{"formula": "AuUCsSe3 (110)", "sg": "#63", "case": "slab thickness = 12.0 Å", "xc": "DFT-PBEsol", "DOS within ~0.2 eV of EF [states/eV per atom]": 1.011, "electron spin polarization in an energy window around EF [%]": 100, "largest local spin magnetic moment μ_spin [μB]": 1.955}
{"formula": "Fe2YGe2 (100)", "sg": "#139", "case": "slab thickness = 7.9 Å", "xc": "optB88-vdW", "DOS within ~0.2 eV of EF [states/eV per atom]": 0.724, "electron spin polarization in an energy window around EF [%]": -17.69, "largest local spin magnetic moment μ_spin [μB]": 1.866}